Computed values

crystal  space group  theory  result
Fe2MoO5  P21/m  r2SCAN+U  modulus of rigidity 29 GPa; elastic modulus 79 GPa
AlPO4  P2221, No. 17  a fit to the RPA's screening (on r2SCAN's bands)  range-separation parameter μ 1.33 Å⁻¹